First-principles data

interstitial F in amorphous In-Ga oxide (In:Ga = 1:5), at a site where it rests at charge -1 as a fluoride ion, with F bonded to Ga at 1.96 Å, In at 2.22 Å, Fermi level at the conduction band minimum, against ½F2
functional: r2SCAN
remark: a learned potential made the glass; not checked against measurements; one site in one model
formation energy at charge -1: -3.08 eV

an O vacancy near the interface of amorphous HfO2 on monolayer WSe2, 2.0 Å into the amorphous HfO2 from interface 2, at a site bonded to 3 Hf, Fermi level at the VBM of monolayer WSe2, against O2 molecules
functional: HISS
remark: one site in one model; the defect moves or rebonds away from this site; not checked against measurements
formation energy of the defect with charge q = 0: 4.26 eV

interstitial H near the interfaces of the Si(001)/SiO₂/HfO₂ stack, 6.5 Å into the Si from interface 1, the upper (001) face of Si against SiO2, bonded to 2 Si at charge +1, bonded to 1 Si at charge -1, Fermi level at the VBM of Si, against H2 molecules
functional: HISS
remark: one site in one model; not checked against measurements
formation energy of the defect with charge q = 0: 1.83 eV
formation energy of the defect with charge q = -1: 2.80 eV

MoCl on the (110) surface of molybdenum precovered with 5.3 carbon atoms per nm², slab area 1.12 × 10⁻¹⁴ cm² per cell
functional: r2SCAN+rVV10//rev-vdW-DF2
remark: the same calculation in rev-vdW-DF2 missed its lab check on clean surfaces; the surface itself rearranges; the layer rearranges into a higher form than its reference, and a lower one may exist; the layer has a lower arrangement that the search missed
energy of formation from Mo(s), HCl(g) and H₂(g): -1.91 eV
adsorption energy difference from the bare surface (positive if weaker): -1.10 eV

Si vacancy near the interface of SiO2 on 4H-SiC(11-20), 3.8 Å into the 4H-SiC from interface 2, at a site bonded to 4 C, Fermi level at the VBM of 4H-SiC, against Si
functional: HISS
remark: one site in one model; not checked against measurements
formation energy of the defect with charge q = -1: 10.01 eV
formation energy of the defect with charge q = -2: 12.74 eV
formation energy of the defect with charge q = -3: 16.00 eV
formation energy of the defect with charge q = -4: 19.86 eV

IrCp adsorbed on Al/Ir-terminated IrAl(110)
functional: optB88-vdW//rev-vdW-DF2
remark: the same calculation in rev-vdW-DF2 missed its lab check
energy of formation from Ir(s), CH₄(g) and H₂(g): 5.34 eV

SiCl2OCH(CH3)2 adsorbed on Si/Ti-terminated Ti5Si3(0001)
functional: optB88-vdW//rev-vdW-DF2
remark: the same calculation in rev-vdW-DF2 missed its lab check; the program warned about an electronic state
E_f vs. CH₄(g), H₂O(g), SiH₄(g), HCl(g) and H₂(g): -3.44 eV

Ti(N(CH3)2)3Cp adsorbed on Al-terminated Al3Ti(110)
functional: optB88-vdW//rev-vdW-DF2
remark: the same calculation in rev-vdW-DF2 missed its lab check
formation energy relative to gas-phase Ti(N(CH₃)₂)3Cp: -1.23 eV
reaction energy to form it from solid titanium and gaseous CH₄, NH₃ and H₂: 7.81 eV

interstitial O in amorphous InGaZnO4, at a site where it rests at charge 0 as a peroxide ion, with O bonded to Ga at 1.95 Å, In at 2.29 Å, and O bonded to Ga at 1.90 Å, Zn at 1.97 Å, Fermi level at the conduction band minimum, against ½O2
functional: DD-PBE0
remark: a learned potential made the glass; not checked against measurements, and a related check on crystals missed; one site in one model
formation energy at charge 0: 0.90 eV
formation energy at charge -2: -1.60 eV

cubic TiC [Fm-3m], point defect Va_{C}×
functional: PBEsol on r2SCAN geometries
remark: not checked against measurements
formation energy referenced to diamond: 0.67 eV

adsorbed BBB on Co/Si-terminated CoSi(100)
functional: r2SCAN+rVV10//rev-vdW-DF2
remark: the same calculation in rev-vdW-DF2 missed its lab check; the surface itself rearranges; an adsorbed atom has sunk below the surface; the slab's lower magnetic state isn't used
energy of formation from BH₃(g) and H₂(g): -1.93 eV

an O vacancy near the interface of Al2O3 on 4H-SiC(0001), 1.8 Å into the amorphous Al2O3 from interface 2, the C face, (000-1), of 4H-SiC against Al2O3, at a site bonded to 3 Al, Fermi level at the VBM of 4H-SiC, against O2 molecules
functional: HSE06
remark: one site in one model; includes a wider rearrangement of the stack; not converged with the cell's size; a lower structure may be missing; not checked against measurements
formation energy of the defect with charge q = +2: 3.97 eV

Ru(OH) adsorbed on Ru(10-11)
functional: optB88-vdW//rev-vdW-DF2
remark: the same calculation in rev-vdW-DF2 missed its lab check
energy of formation from Ru(s), H₂O(g) and H₂(g): -0.25 eV

cyclo[CH(SiI)CHCHCHCH] adsorbed on Si-terminated MnP-type RhSi(011) (axes b < a < c)
functional: optB88-vdW//rev-vdW-DF2
remark: the same calculation in rev-vdW-DF2 missed its lab check
ΔE_form (ref. HI(g), SiH₄(g), CH₄(g), H₂(g)): 2.78 eV

one added water molecule (whole or as two hydroxyls) in amorphous In2O3, at a site beside a void where it rests at charge 0 as two hydroxyls, with O bonded to In at 2.16 Å, In at 2.29 Å, In at 2.31 Å, and O bonded to In at 2.12 Å, In at 2.24 Å, In at 2.63 Å, Fermi level at the conduction band minimum, against water vapour
functional: DD-PBE0
remark: a learned potential made the glass; not checked against measurements, and a related check on crystals missed; without dispersion; one site in one model
formation energy at charge 0: -1.48 eV

a Si vacancy near the interface of Si3N4 on Si(001), 3.8 Å into the Si from interface 2, at a site bonded to 4 Si, Fermi level at the VBM of Si, against Si
functional: HSE06
remark: one site in one model; includes a wider rearrangement of the stack; not checked against measurements
formation energy of the defect with charge q = 0: 3.25 eV
formation energy of the defect with charge q = -1: 3.93 eV
formation energy of the defect with charge q = -2: 5.19 eV